Simulation summary

DFT (r2SCAN) run on Ca3Ti2O7 in I4/mmm finished: volume = 12.0 Å³ per atom
DFT (r2SCAN) run on InGa2Al2Sb5 in Cm finished: ΔE_f = -0.24 eV per atom
DFT-PBEsol run on InGaAsSb in P4mm, -0.75% equibiaxial strain in (001) finished: DOS within ~0.2 eV of E_F = 0.356 states/eV per atom, average v_F = 8.426 10⁵ m/s, ħω_p (directional average) = 5.828 eV, ħω_p,ab = 6.898 eV, c-axis Drude plasma frequency = 2.597 eV, bulk resistivity × MFP, directional mean = 14.03 10⁻¹⁶ Ω m²
DFT (LDA) run on CsCl-type KH in Pm-3m, -1.2% equibiaxial strain in (001) finished: energy relative to the unstrained structure = 0.981 meV atom⁻¹, direction-averaged in-plane stress σ_ip (positive for tension) = -0.789 GPa